First-principles data

* orthorhombic K<sub>2</sub>Mg<sub>3</sub>PbP<sub>4</sub> (space group C222): DFT-r2SCAN (remark: doubtful) electron effective mass 0.30 m₀
* tetragonal K<sub>3</sub>InI<sub>4</sub> (space group I4/mmm), ε_[100] = +3%, uniaxial: DFT-r2SCAN lattice parameter c 14.11 Å, density ρ 3.401 g/cm³, mean nearest-neighbor separation 3.517 Å, minimum distance from In to its nearest neighbors 3.513 Å, distance from indium to the furthest atom in its first coordination sphere 3.636 Å, average lateral strain -0.297 %
* triclinic K<sub>4</sub>PdP<sub>2</sub>S<sub>8</sub> (space group P-1): DFT (LDA) (remark: doubtful: it includes the strain energy of another functional's geometry) enthalpy of formation -0.9 eV atom⁻¹
* monoclinic Cs<sub>2</sub>Rb<sub>3</sub>H<sub>5</sub> (space group C2/m): DFT-r2SCAN (remark: doubtful) harmonic mean of the directional hole effective masses 1.196 m₀
* NaIrS2 (space group R3m): DFT-PBEsol cell volume per atom 18 A^3/atom
* rhombohedral KMg<sub>2</sub>BO<sub>3</sub>Br<sub>2</sub> (space group R32): DFT-PBEsol cell volume per atom 23 A^3/atom
* wurtzite indium monophosphide, ε_[11-20] = -1.6%, uniaxial: Vashishta (force field) lowest optical-branch frequency at the BZ center (negative for an imaginary mode) 71.01 cm^-1
* rhombohedral LiSnAs (space group R-3m), (10-10) plane strained biaxially by -2%: SOGGA cell volume per atom 21 A^3/atom